{"compound": "trigonal CrBr₂", "space_group": "No. 164", "method": "LDA (VWN)", "remark": "doubtful: it includes the strain energy of another functional's geometry", "energy difference ΔE with respect to the P42/mnm phase [meV per atom]": 26.96}